formula & space group & theory & principal EFG component Vzz at the Ga site [×10²¹ V/m²] & Ga quadrupolar asymmetry parameter ηQ & Ga quadrupolar coupling constant CQ (absolute value) [MHz] & position of the highest-frequency peak in the gallium NQR spectrum [MHz] & principal EFG component Vzz at the Ge site [×10²¹ V/m²] & Ge quadrupolar asymmetry parameter ηQ \\
\hline
tetragonal V5Ga2Ge & I4/mcm, tetragonal & r2SCAN meta-GGA & -3.50 & 0.06 & 14.5 & 7.23 & 2.17 & 0.00 \\